With ωB97M-V/SMD//B3LYP-D4, we obtain for the third transition state in the aqueous cleavage of the Ga-N bond of Ga(OH)F(H2O)-NHGa(OH)2(H2O) (a cluster model of GaN) by HF2⁻ (3 further explicit waters, etchant at 1 mol/L, a path on which the metal first binds the new group; at this point: Ga-N breaks and H transfer) a Wiberg bond order between the central Ga and the leaving N of 0.12, an IAO partial charge of the central Ga of 1.40 e and an IAO charge on the leaving N of -0.99 e.